Computed values

Hf8Al2C3N3 [P-3m1], neutral Hf vacancy (next to 3 C), 48-atom cell, from the pure elements
functional: r2SCAN+D3(BJ)-ATM
formation enthalpy: 5.70 eV

IrGe2 [C2/m], neutral Ir-on-Ge antisite (5-fold site), 36-atom cell, Ge-rich
functional: DFT-HSE06
remark: doubtful: it includes the strain energy of another functional's geometry
formation enthalpy: 2.65 eV

BaNi₂Sn₂O₇ [I4/mmm, tetragonal], neutral Sn vacancy (VSn), 24-atom supercell, referenced to the pure elements
functional: DFT-r2SCAN
remark: not the ground state; doubtful: it includes the strain energy of another functional's geometry
formation enthalpy: 7.97 eV

Mg3Y3AgCuZn [P-6], neutral Zn interstitial, 27-atom cell, from the pure elements
functional: DFT (LDA)
remark: doubtful: it includes the strain energy of another functional's geometry
formation enthalpy: 0.19 eV